{"formula": "Pt2Rh", "sg": "I4/mmm", "xc": "r2SCAN+rVV10", "bulk modulus [GPa]": 262}
{"formula": "PdRuV", "sg": "P4/nmm", "case": "(001) surface", "xc": "RPBE", "RPBE-calculated hydrogen adsorption energy ΔE_H* [eV]": 0.02, "ΔE_CO* (RPBE) [eV]": -0.56, "H adsorption energy minus CO adsorption energy (RPBE) [eV]": 0.58}
{"formula": "Nb42Hf7Ge23", "sg": "Pm", "xc": "r²SCAN", "volume per atom [Å^3/atom]": 17.5}
{"formula": "CuSc2Ti6N7", "sg": "P4332", "xc": "r²SCAN", "magnetic moment per atom [μ_B/atom]": 0.00}
{"formula": "Ga7In2Te9", "sg": "C2/m", "xc": "HSE06", "calculated band-gap energy [eV]": 1.83}
{"formula": "Sc3Sb2N2", "sg": "R-3m", "xc": "r²SCAN", "magnetic moment per atom [μ_B/atom]": 0.00}
{"formula": "LiMg3InTeSe4", "sg": "P1", "xc": "evGW0 from r2SCAN", "minimum vertical QP gap in eigenvalue-only self-consistent GW with fixed W (evGW0) [eV]": 3.87}
{"formula": "TaDyCa2O6", "sg": "P2_1/c", "case": "(11-2) surface", "xc": "r²SCAN", "surface energy [J m⁻²]": 1.31}
{"formula": "IrEr2Na3S6", "sg": "C2/m", "xc": "the study of doping limits (r2SCAN, against HSE06's band edges)", "p-type Fermi level limit above Ev [eV]": -0.17, "n-type doping limit below the conduction band minimum [eV]": 1.58}
{"formula": "olivine-type MnCaGeO4", "xc": "r²SCAN", "rigidity modulus [GPa]": 44, "elastic modulus [GPa]": 116}
{"formula": "PdCo2", "sg": "I4/mmm", "xc": "r²SCAN", "bulk modulus [GPa]": 189}
{"formula": "SbTe2", "sg": "C2/m", "xc": "r2SCAN+rVV10", "mass per unit volume [g/cm3]": 6.28, "energy above the lowest-energy combination of other phases [meV atom⁻¹]": 38, "cohesion energy [eV atom⁻¹]": 2.67, "DOS(EF) [per eV per atom]": 0.14}